Relaxed structures from a DFT study of interstitial Cu at the P core of the 30° Shockley partial in GaP (F-43m)

They can include metastable forms and reference structures, such as a clean host or a free molecule. Learned potentials proposed many of the starting structures, and made any amorphous part.

The defect in the dipole's cell (CuGa288P288, charge -3), relaxed in r2SCAN:
577
Lattice="20.6184 -18.908 0.9328 19.5518 18.908 -0.8187 0 0 15.4207" pbc="T T T"
P 12.014 9.045 -0.338
Ga 27.629 9.862 -0.27
P 16.532 5.896 -0.172
Ga 25.443 6.691 -0.192
P 18.742 9.039 -0.15
P 25.418 9.046 -0.194
Ga 14.257 9.824 -0.218
P 14.282 12.192 -0.191
P 21.074 2.749 -0.066
Ga 16.585 3.533 -0.111
Ga 23.287 3.54 -0.089
P 23.227 5.898 -0.14
Ga 18.761 6.678 -0.14
Ga 20.971 9.828 -0.143
P 20.979 12.187 -0.107
Ga 16.525 12.972 -0.117
Ga 23.207 12.984 -0.133
P 23.244 15.341 -0.056
Ga 14.53 0.381 0.032
Ga 21.188 0.39 0.041
P 16.582 15.332 -0.032
Ga 18.825 16.134 -0.003
P 12.337 -0.413 0.093
Ga 12.441 -2.774 0.249
Ga 25.824 -2.743 0.233
P 28.167 -6.669 0.395
Ga 10.301 -5.948 0.423
P 10.262 -3.617 0.419
P 30.422 -3.445 0.393
Ga 30.406 -5.834 0.486
P 8.073 -6.709 0.581
Ga 5.92 -2.75 0.722
Ga 32.69 -2.698 0.833
P 6.003 -0.389 0.925
Ga 3.826 0.394 0.949
P 39.597 -0.406 1.082
Ga 37.411 0.4 1.132
P 32.86 -0.352 1.236
P 4.067 2.762 1.182
Ga 6.35 3.509 1.281
P 6.391 5.889 1.349
Ga 33.162 3.608 1.448
P 33.202 5.955 1.481
Ga 8.646 6.649 1.509
P 10.976 2.691 1.646
P 30.949 2.892 1.613
Ga 28.759 6.744 1.613
P 28.746 9.085 1.633
Ga 10.892 9.858 1.564
Ga 13.2 3.517 1.738
P 13.16 5.889 1.664
P 26.56 5.91 1.728
Ga 15.395 6.675 1.741
P 15.385 9.042 1.722
Ga 24.304 9.827 1.744
P 17.727 2.751 1.837
P 24.405 2.753 1.843
Ga 19.945 3.535 1.849
Ga 26.613 3.55 1.78
P 19.887 5.894 1.795
Ga 22.109 6.681 1.788
P 22.082 9.037 1.78
Ga 17.621 9.824 1.775
P 17.637 12.186 1.811
P 24.299 12.177 1.779
Ga 19.871 12.977 1.831
P 28.882 -0.387 1.885
Ga 24.532 0.394 1.94
P 19.918 15.336 1.912
Ga 22.152 16.141 1.896
P 15.666 -0.399 1.977
P 22.323 -0.399 1.975
Ga 17.862 0.392 1.962
P 18.002 -16.138 2.131
Ga 20.231 -15.343 2.107
P 20.234 -3.541 2.105
Ga 15.767 -2.756 2.107
Ga 22.454 -2.757 2.111
Ga 11.252 0.357 2.058
P 20.296 -12.98 2.176
Ga 15.865 -12.176 2.225
Ga 22.532 -12.197 2.194
P 15.869 -9.822 2.244
P 22.551 -9.832 2.213
Ga 18.089 -9.039 2.205
P 18.068 -6.682 2.183
P 24.779 -6.69 2.229
Ga 13.612 -5.909 2.236
Ga 20.289 -5.899 2.173
P 13.569 -3.557 2.174
P 26.971 -3.534 2.202
Ga 29.201 -2.706 2.244
P 9.159 -0.592 2.162
Ga 30.934 0.634 2.246
Ga 11.424 -9.066 2.341
Ga 24.79 -9.057 2.264
P 11.411 -6.729 2.337
Ga 27.014 -5.897 2.296
P 29.28 -9.868 2.399
P 31.53 -6.665 2.448
Ga 9.2 -2.879 2.426
Ga 6.965 -5.935 2.535
P 6.971 -3.6 2.617
Ga 33.782 -5.91 2.659
P 33.832 -3.546 2.743
Ga 36.099 -2.776 2.838
P 2.704 -0.399 2.861
Ga 7.184 0.348 2.933
Ga 0.52 0.402 2.919
P 36.32 -0.417 3.044
Ga 34.133 0.364 3.137
P 7.49 2.709 3.219
P 34.244 2.754 3.332
Ga 32.096 6.74 3.424
Ga 9.779 3.433 3.514
P 9.773 5.836 3.47
P 29.858 6.03 3.543
P 12.014 9.046 3.517
Ga 29.884 3.708 3.552
Ga 12.008 6.661 3.567
Ga 14.255 9.829 3.638
Ga 27.634 9.849 3.584
P 14.367 2.742 3.7
P 27.726 2.765 3.701
Ga 16.586 3.534 3.746
P 16.533 5.897 3.683
P 23.229 5.897 3.713
Ga 18.761 6.678 3.716
Ga 25.446 6.693 3.662
P 18.743 9.039 3.704
P 25.418 9.045 3.661
Ga 20.971 9.827 3.712
P 14.277 12.199 3.666
P 20.979 12.185 3.748
Ga 16.521 12.975 3.742
Ga 23.206 12.983 3.723
Ga 27.799 0.382 3.829
P 21.073 2.749 3.787
Ga 23.285 3.538 3.765
P 16.573 15.336 3.832
P 23.241 15.337 3.799
P 18.991 -0.395 3.903
P 25.605 -0.4 3.905
Ga 14.56 0.382 3.903
Ga 21.197 0.39 3.889
Ga 18.818 16.136 3.855
P 21.33 -16.137 4.027
Ga 23.584 -15.351 4.049
P 16.893 -3.541 4.042
Ga 19.103 -2.753 4.019
P 12.394 -0.421 3.982
Ga 16.9 -15.346 4.075
P 16.962 -12.981 4.138
P 23.645 -12.983 4.122
Ga 19.187 -12.194 4.11
P 19.201 -9.831 4.131
Ga 21.43 -9.048 4.136
P 21.413 -6.687 4.11
Ga 16.946 -5.896 4.108
Ga 23.643 -5.907 4.139
P 23.588 -3.547 4.062
Ga 12.454 -2.78 4.107
Ga 25.815 -2.752 4.096
Ga 25.898 -12.222 4.203
P 25.919 -9.844 4.205
Ga 14.755 -9.036 4.179
P 14.733 -6.686 4.16
P 28.169 -6.669 4.249
P 30.435 -3.443 4.244
P 12.541 -9.827 4.259
Ga 28.162 -9.053 4.303
Ga 10.312 -5.975 4.292
Ga 30.409 -5.833 4.339
P 10.298 -3.661 4.318
P 8.078 -6.72 4.437
Ga 5.915 -2.749 4.583
Ga 32.724 -2.731 4.676
Ga 30.999 0.631 4.726
P 6.009 -0.401 4.816
Ga 3.842 0.39 4.799
P 39.571 -0.402 4.948
Ga 37.375 0.399 5.013
P 4.075 2.758 5.037
P 33.044 -0.409 5.082
Ga 6.364 3.49 5.146
P 6.395 5.877 5.207
Ga 33.182 3.613 5.279
P 33.209 5.958 5.329
P 30.984 2.876 5.429
Ga 8.646 6.649 5.366
Ga 10.891 9.858 5.419
P 10.974 2.676 5.5
P 13.159 5.884 5.518
Ga 28.755 6.751 5.496
P 28.745 9.089 5.502
P 9.068 -0.57 5.616
Ga 13.191 3.509 5.592
Ga 26.605 3.554 5.617
P 26.556 5.913 5.584
Ga 15.392 6.673 5.595
Ga 22.11 6.681 5.641
P 15.385 9.04 5.575
P 22.083 9.038 5.635
Ga 17.62 9.822 5.629
Ga 24.305 9.83 5.6
P 24.302 12.18 5.634
P 29.058 -0.337 5.732
P 17.73 2.751 5.693
P 24.399 2.753 5.698
Ga 19.947 3.535 5.705
P 19.888 5.895 5.65
P 17.638 12.183 5.664
Ga 19.871 12.975 5.684
Ga 22.152 16.14 5.747
P 15.683 -0.399 5.844
P 22.304 -0.402 5.838
Ga 17.875 0.393 5.823
Ga 24.502 0.394 5.816
P 19.918 15.334 5.764
Ga 11.161 0.308 5.869
P 17.993 -16.139 5.99
Ga 20.226 -15.344 5.964
P 20.294 -12.98 6.032
Ga 22.531 -12.196 6.049
P 18.067 -6.682 6.038
Ga 20.288 -5.9 6.029
P 13.577 -3.557 6.037
P 20.231 -3.542 5.961
Ga 15.772 -2.757 5.966
Ga 22.45 -2.759 5.968
Ga 15.87 -12.173 6.077
P 15.871 -9.82 6.098
P 22.552 -9.83 6.068
Ga 24.793 -9.053 6.118
Ga 18.09 -9.038 6.06
P 24.786 -6.684 6.083
Ga 13.616 -5.908 6.095
Ga 27.023 -5.885 6.149
P 26.992 -3.516 6.055
Ga 29.229 -2.674 6.092
Ga 11.427 -9.072 6.207
P 11.419 -6.74 6.206
Ga 9.182 -2.776 6.236
P 29.279 -9.868 6.255
P 31.527 -6.664 6.305
Ga 6.969 -5.926 6.387
Ga 33.778 -5.908 6.523
P 6.977 -3.595 6.471
P 33.82 -3.543 6.62
Ga 36.082 -2.764 6.702
P 2.708 -0.4 6.704
Ga 7.317 0.301 6.83
Ga 0.531 0.404 6.764
P 36.251 -0.399 6.932
Ga 34.047 0.425 7.053
P 7.504 2.692 7.087
P 34.229 2.79 7.197
P 9.776 5.838 7.324
Ga 32.096 6.718 7.279
Ga 9.779 3.435 7.361
Ga 29.89 3.6 7.387
P 29.874 5.954 7.389
Ga 12.009 6.662 7.419
P 12.015 9.047 7.372
Ga 27.63 9.864 7.44
P 27.706 2.778 7.547
P 16.532 5.896 7.538
Ga 25.444 6.691 7.519
P 25.419 9.046 7.516
Ga 14.257 9.825 7.492
P 14.282 12.192 7.519
Ga 27.873 0.426 7.623
P 14.362 2.741 7.553
P 21.075 2.749 7.645
Ga 16.583 3.532 7.6
Ga 23.287 3.541 7.622
P 23.227 5.899 7.57
Ga 18.76 6.678 7.571
P 18.742 9.039 7.56
Ga 20.97 9.827 7.567
P 20.977 12.185 7.603
Ga 16.524 12.972 7.592
Ga 23.205 12.983 7.576
P 25.661 -0.389 7.733
Ga 14.527 0.379 7.744
P 16.581 15.332 7.678
P 23.236 15.337 7.654
Ga 18.823 16.134 7.706
P 12.35 -0.417 7.807
P 18.993 -0.397 7.765
Ga 21.193 0.39 7.753
P 21.333 -16.136 7.878
Ga 16.899 -15.34 7.935
Ga 23.586 -15.35 7.897
P 16.896 -3.544 7.9
P 23.595 -3.541 7.914
Ga 19.104 -2.755 7.877
Ga 25.823 -2.743 7.943
P 16.961 -12.976 7.995
P 23.645 -12.982 7.975
Ga 19.186 -12.191 7.966
P 19.202 -9.829 7.986
Ga 14.754 -9.044 8.035
Ga 21.431 -9.046 7.99
P 14.735 -6.693 8.017
P 21.416 -6.684 7.965
Ga 16.946 -5.9 7.966
Ga 23.647 -5.903 7.992
Ga 12.441 -2.77 7.957
Ga 25.899 -12.221 8.052
P 12.542 -9.846 8.117
P 25.918 -9.843 8.058
P 28.167 -6.669 8.105
Ga 10.302 -5.943 8.134
P 10.273 -3.621 8.134
P 30.422 -3.445 8.104
Ga 28.16 -9.052 8.157
Ga 30.406 -5.834 8.196
P 8.076 -6.709 8.291
Ga 5.91 -2.756 8.433
Ga 32.69 -2.698 8.544
Ga 3.831 0.396 8.642
P 5.995 -0.404 8.651
P 39.593 -0.405 8.79
Ga 37.408 0.401 8.842
P 32.861 -0.352 8.947
P 4.073 2.762 8.889
Ga 6.363 3.5 8.987
P 6.393 5.885 9.059
Ga 33.163 3.607 9.159
P 33.202 5.953 9.194
Ga 8.646 6.652 9.217
P 30.949 2.892 9.324
Ga 28.76 6.744 9.323
P 28.747 9.084 9.343
Ga 10.892 9.859 9.274
P 10.974 2.681 9.351
Ga 13.191 3.511 9.445
P 13.159 5.886 9.373
P 26.56 5.91 9.438
P 15.384 9.041 9.432
P 9.053 -0.552 9.479
P 17.728 2.751 9.547
Ga 26.613 3.55 9.491
P 19.887 5.894 9.505
Ga 15.393 6.674 9.451
Ga 22.109 6.681 9.498
P 22.083 9.038 9.49
Ga 17.62 9.824 9.485
Ga 24.305 9.83 9.453
P 17.636 12.186 9.521
P 24.301 12.18 9.488
Ga 19.87 12.977 9.539
P 28.882 -0.387 9.596
P 24.406 2.753 9.553
Ga 19.945 3.535 9.559
P 19.913 15.336 9.622
Ga 22.146 16.142 9.6
P 15.671 -0.399 9.684
P 22.325 -0.399 9.687
Ga 11.155 0.315 9.708
Ga 17.865 0.392 9.674
Ga 24.533 0.394 9.652
P 18 -16.138 9.841
Ga 20.23 -15.342 9.815
P 20.235 -3.541 9.817
Ga 15.768 -2.756 9.818
Ga 22.455 -2.757 9.822
P 20.295 -12.979 9.885
Ga 15.865 -12.177 9.937
Ga 22.531 -12.196 9.902
P 22.55 -9.831 9.922
Ga 18.09 -9.04 9.917
P 18.069 -6.682 9.895
P 24.778 -6.689 9.937
Ga 13.614 -5.908 9.947
Ga 20.29 -5.899 9.885
P 13.573 -3.558 9.883
P 26.971 -3.533 9.913
P 15.87 -9.822 9.955
Ga 24.789 -9.054 9.971
P 11.413 -6.731 10.045
Ga 27.014 -5.896 10.006
Ga 29.201 -2.706 9.954
Ga 30.934 0.634 9.957
P 29.279 -9.866 10.109
Ga 11.425 -9.067 10.053
Ga 9.176 -2.769 10.066
P 31.53 -6.664 10.159
Ga 6.967 -5.928 10.242
P 6.976 -3.595 10.323
Ga 33.782 -5.909 10.369
P 33.833 -3.546 10.454
Ga 36.099 -2.776 10.548
P 2.7 -0.396 10.556
Ga 7.255 0.332 10.614
Ga 0.517 0.403 10.625
P 36.321 -0.417 10.755
Ga 34.134 0.364 10.849
P 7.491 2.706 10.934
P 34.244 2.753 11.043
Ga 32.096 6.74 11.136
Ga 9.774 3.437 11.206
P 9.774 5.839 11.178
P 12.015 9.047 11.227
Ga 29.885 3.708 11.263
P 29.858 6.03 11.253
Ga 12.008 6.662 11.273
Ga 14.256 9.83 11.348
Ga 27.635 9.849 11.293
P 14.363 2.743 11.407
P 27.726 2.765 11.411
P 16.532 5.896 11.393
P 23.23 5.897 11.424
Ga 18.76 6.678 11.426
Ga 25.446 6.694 11.372
P 18.742 9.038 11.414
P 25.419 9.046 11.37
Ga 20.97 9.827 11.422
P 14.277 12.199 11.376
Ga 23.204 12.981 11.43
Ga 27.799 0.382 11.54
P 21.073 2.749 11.498
Ga 16.584 3.533 11.455
Ga 23.285 3.538 11.475
P 20.977 12.185 11.457
Ga 16.521 12.975 11.452
P 16.574 15.337 11.544
P 23.232 15.336 11.506
P 12.364 -0.422 11.638
P 18.991 -0.396 11.615
P 25.606 -0.4 11.616
Ga 14.539 0.382 11.591
Ga 21.197 0.39 11.601
Ga 18.818 16.136 11.566
P 21.328 -16.136 11.734
Ga 23.58 -15.348 11.748
Ga 19.103 -2.753 11.731
Ga 16.9 -15.346 11.786
P 16.963 -12.981 11.849
P 23.643 -12.98 11.83
Ga 19.187 -12.194 11.82
P 19.202 -9.831 11.842
Ga 21.431 -9.048 11.846
P 21.414 -6.687 11.821
Ga 16.947 -5.896 11.82
Ga 23.644 -5.907 11.85
P 16.893 -3.541 11.754
P 23.589 -3.547 11.773
Ga 12.452 -2.774 11.809
Ga 25.816 -2.752 11.807
Ga 25.895 -12.212 11.902
P 25.917 -9.836 11.912
Ga 14.756 -9.036 11.89
P 14.733 -6.685 11.872
P 12.541 -9.826 11.97
Ga 28.162 -9.051 12.012
P 28.17 -6.667 11.959
Ga 10.303 -5.954 11.981
Ga 30.41 -5.833 12.049
P 10.28 -3.628 11.963
P 30.435 -3.442 11.954
P 8.076 -6.719 12.143
Ga 5.905 -2.767 12.281
Ga 32.724 -2.731 12.387
Ga 31 0.632 12.438
P 5.983 -0.402 12.468
Ga 3.817 0.404 12.493
P 39.575 -0.402 12.659
Ga 37.377 0.399 12.724
P 4.068 2.768 12.742
P 33.044 -0.41 12.793
Ga 6.349 3.526 12.827
P 6.389 5.901 12.909
Ga 33.183 3.613 12.99
P 33.209 5.958 13.039
P 30.984 2.876 13.14
Ga 8.647 6.652 13.072
Ga 10.892 9.859 13.129
P 9.068 -0.558 13.239
P 10.974 2.689 13.202
P 13.159 5.888 13.227
Ga 28.756 6.752 13.206
P 28.745 9.091 13.212
Ga 13.196 3.515 13.3
Ga 26.605 3.555 13.327
P 26.557 5.914 13.294
Ga 15.393 6.675 13.305
P 15.385 9.041 13.285
P 22.082 9.037 13.345
Ga 17.621 9.822 13.34
Ga 24.305 9.827 13.309
P 24.298 12.178 13.343
P 29.058 -0.337 13.443
P 17.728 2.751 13.402
P 24.399 2.754 13.408
Ga 19.946 3.534 13.415
P 19.887 5.894 13.36
Ga 22.109 6.68 13.351
P 17.639 12.183 13.374
Ga 19.872 12.976 13.395
P 15.665 -0.398 13.542
P 22.304 -0.402 13.55
Ga 11.197 0.334 13.532
Ga 17.863 0.392 13.529
Ga 24.502 0.394 13.527
P 19.92 15.335 13.476
Ga 22.154 16.141 13.459
P 17.994 -16.139 13.7
Ga 20.227 -15.344 13.673
P 20.294 -12.98 13.742
P 18.068 -6.682 13.75
Ga 20.288 -5.9 13.74
P 13.568 -3.554 13.742
P 20.231 -3.542 13.672
Ga 15.767 -2.756 13.674
Ga 22.45 -2.759 13.679
Ga 15.87 -12.173 13.788
Ga 22.531 -12.196 13.758
P 15.871 -9.82 13.808
P 22.553 -9.83 13.778
Ga 24.792 -9.051 13.828
Ga 18.091 -9.039 13.771
P 24.786 -6.682 13.793
Ga 13.612 -5.906 13.803
P 26.993 -3.516 13.766
Ga 29.23 -2.674 13.803
Ga 11.423 -9.061 13.912
P 11.41 -6.723 13.903
Ga 27.024 -5.885 13.86
Ga 9.171 -2.831 13.89
P 29.28 -9.867 13.965
P 31.528 -6.664 14.016
Ga 6.965 -5.937 14.094
Ga 33.778 -5.907 14.233
P 6.967 -3.6 14.172
P 33.82 -3.543 14.331
Ga 36.083 -2.763 14.413
P 2.718 -0.398 14.417
Ga 7.132 0.388 14.41
Ga 0.535 0.403 14.476
P 36.253 -0.399 14.643
Ga 34.048 0.425 14.764
P 7.473 2.728 14.771
P 34.23 2.79 14.908
P 9.772 5.832 15.034
Ga 32.094 6.723 14.987
Ga 9.773 3.428 15.063
Ga 29.89 3.601 15.098
P 29.874 5.955 15.1
Ga 12.008 6.659 15.13
Ga 27.873 0.426 15.334
P 14.362 2.742 15.262
P 27.706 2.779 15.257
Cu 9.145 -0.611 15.415
P 25.661 -0.389 15.443
P 18.986 -0.397 15.472
P 21.332 -16.136 15.589
Ga 16.9 -15.34 15.646
Ga 23.582 -15.348 15.609
P 16.892 -3.543 15.609
P 23.595 -3.541 15.625
Ga 19.102 -2.755 15.586
P 16.961 -12.977 15.705
P 23.644 -12.981 15.686
Ga 19.187 -12.192 15.677
P 19.203 -9.829 15.697
Ga 14.753 -9.043 15.744
Ga 21.432 -9.046 15.701
P 14.731 -6.69 15.726
P 21.416 -6.684 15.676
Ga 16.944 -5.899 15.674
Ga 23.647 -5.904 15.704
Ga 25.895 -12.215 15.763
P 12.539 -9.839 15.822
P 25.917 -9.84 15.77
Ga 28.161 -9.052 15.868
